* amorphous In-Ga-Zn-O (In:Ga:Zn = 2:1:2), Zn atom (bonded to 5 O; to 4 O without the defect; 3.27 Å from the defect) at an O vacancy holding one H (charge -1; as H on metal; the missing O was bonded to 1 In, 1 Ga and 2 Zn; nearest metals Ga at 1.5 Å, In at 1.9 Å, Zn at 2.2 Å, In at 3.0 Å and In at 3.6 Å): HSE06 on r2SCAN geometries (remark: such values missed their lab check; a learned potential made the glass; metals trap two of the electrons, and in HSE06 such forms are almost never as stable as charge +1; the sign means little, as η is near 1) quadrupole coupling C_Q of ⁶⁷Zn 19.0 MHz
* single Ni adatom on a pseudomorphic monolayer Ni film on Cu(100): r2SCAN+rVV10 (remark: not checked against measurements; the added element's arrangement is assumed) hopping diffusion barrier in the easiest direction 0.833 eV, barrier for exchange with a surface atom 0.633 eV
* dissociative electron capture by gaseous SeO₂Cl₂ to give SeOCl₂ + O⁻: PBE0-D3(BJ)//ωB97X-D3(BJ) (remark: not checked against measurements) thermochemical threshold energy at 0 K 0.79 eV
* chlorine transfer from adsorbed MoOCl to the Si-terminated (101̄1) surface of hexagonal MoSi₂ to form adsorbed MoO: optB88-vdW//rev-vdW-DF2 (remark: the same calculation in rev-vdW-DF2 missed its lab check) activation barrier from the adsorbed reactant 0.95 eV
* gaseous SnS2⁺, doublet, cation of: tin disulfide: ωB97X-D3(BJ) shortest Sn-S distance (center to ligand) 2.125 Å, longest Sn-S distance (center to ligand) 2.269 Å, S-Sn-S angle 180 degrees
* Cu₂O (Pn3̄m), interstitial F: DFT-HSE06 (remark: a lower state may be missing; this method missed its lab check on levels) zero phonon line (electron capture at charge 0) 1.22 eV, relaxation energy (electron capture at charge 0) 0.25 eV, mean phonon energy (electron capture at charge 0) 57 meV, classical barrier to nonradiative capture (electron capture at charge 0) 0.94 eV, emission peak if radiative (electron capture at charge 0) 0.97 eV, emission width at 300 K (electron capture at charge 0) 0.31 eV
* dissociation of SiH₃N(C(CH₃)(NCH₃))(CH₃)* into Me-amd* and SiH₃* on Si-terminated NiSi₂(111), Me-amd: N,N'-dimethylacetamidinate: optB88-vdW//rev-vdW-DF2 (remark: not checked against measurements) reaction energy (each species adsorbed separately) -0.78 eV
* a-HfO₂ with an OH site density of 6.7 sites/nm², reaction O-[C3H9Si]* + HfCp2Cl2 → O-Hf(C5H5)2Cl* + [C3H9Si]Cl (HfCp2Cl2 = dichlorobis(cyclopentadienyl)hafnium) at a full inhibitor layer of (dimethylamino)trimethylsilane (bound by SiMe3(NMe2) + H* → SiC3H9* + C2H7N; 2.5 per nm²), less one molecule per cell,, 1.19 nm² surface unit cell, gas-phase pressure of 10 Pa: transition-state theory on optB88-vdW//r2SCAN+rVV10 (remark: not checked against measurements; one patch of a glass that a learned potential made; with estimated vibrations) log10 of the net rate per site in s⁻¹, ignoring competing reactions (150 °C) -19.9, log10 of the net rate per site in s⁻¹, ignoring competing reactions (250 °C) -15.6, log10 of the net rate per site in s⁻¹, ignoring competing reactions (350 °C) -13.1
* a-Al₂O₃ with an OH site density of 7.2 sites/nm², reaction O-H* + Ru(EtCp)2 → O-Ru(EtCp)* + EtCpH (Ru(EtCp)2 = bis(ethylcyclopentadienyl)ruthenium) at a full inhibitor layer of acetic acid (bound by AcOH + OH* → C2H3O2* + H2O; 5.4 per nm²), supercell area of 1.11 nm²: ωB97M-V//r2SCAN+rVV10 (remark: not checked against measurements; crowded by its periodic images; from a constrained structure, not a true saddle; one patch of a glass that a learned potential made; the reference layer relaxed to a lower form; the slab has a lower form) activation barrier (from the adsorbed state) 6.62 eV
* WOI → WI + O (gas phase): B2GP-PLYP-D3(BJ)//ωB97X-D3(BJ) (remark: not checked against measurements) bond dissociation energy at 0 K 7.70 eV
* (2×1)-reconstructed Si₀.₅Ge₀.₅(100) surface with each dimer atom capped by a single H, band of the antisymmetric deformation of CH3 bonded to N (11 modes per cell) at the reacting site after the step Si-H* + Hf(NMe2)4 → Si-Hf(NMe2)3* + HNMe2, simulation cell of 1.2 nm²: rev-vdW-DF2 (remark: one random arrangement of the alloy; the product may have lower forms) harmonic wavenumber (intensity-weighted mean) 1433 cm-1
* single Al adatom on the mixed Al–Au-terminated P21/m AuAl(101̄) surface, β = 92° unit cell, ideal cut with the energetically most stable termination: RPBE (remark: the same calculation in r2SCAN missed its lab check on pure metals' adatoms; may depend on the cell's size; this ideal face wouldn't be stable in equilibrium) migration barrier (along [010]) 0.11 eV
* wurtzite AlN, interstitial Au: DFT-r2SCAN (remark: the spin is unsure; a lower state may be missing) unpaired electrons (charge +2) 1, unpaired electrons (charge +1) 0.0, unpaired electrons (charge 0) 1, unpaired electrons (charge -1) 0.0, local moment on the Au atom (charge +2, in its PAW sphere) 0.23 μB, local moment on the Au atom (charge 0, in its PAW sphere) 0.25 μB
* rock-salt phase of MgO, R3̄m phase, (111) film, biaxial strain of -1%: DFT (LDA) (remark: not checked against measurements) strain energy relative to the stress-free cell 4.9 meV per formula unit, mean in-plane stress (positive if tensile) -4.4 GPa
* Si (Fd-3m), ordered alloy with Bi on 1 of 16 Si sites, neutral Si15Bi cell of symmetry F-43m, in tension along [111], other stresses relaxed: DFT-r2SCAN volume change (at 1% tensile strain) 0.5 %, volume change (at 2.5% tensile strain) 1.3 %, volume change (at 5% tensile strain) 2.8 %, volume change (at 7.5% tensile strain) 4.6 %, volume change (at 10% tensile strain) 6.4 %, volume change (at 12.5% tensile strain) 8.4 %
* reaction Me-amd* → CH3NC(CH2)NCH3* + H* on Si-terminated CoSi2(111), Me-amd: N,N'-dimethylacetamidinate: rev-vdW-DF2 (remark: not checked against measurements) reaction energy (each species adsorbed separately) 0.24 eV